compound	space group	case	functional	remark	lattice thermal conductivity at room temperature for a defect concentration of 1 × 10²¹ cm⁻³ [W/m-K]
4H-SiC	P63mc	Li on C's site, 4H polytype, quasi-cubic (k) C site, charge -1, Li relaxed off the site, like an interstitial beside a vacancy, no free-carrier scattering, averaged over directions	PBEsol (partly with r²SCAN force constants) + T-matrix and Boltzmann transport	the same calculation in r2SCAN missed its lab check on dopants that give free carriers; the defect's scattering is probably a little low; rough, as it's largely extrapolated to long waves; from a small supercell, whose images affect the defect strongly	72.4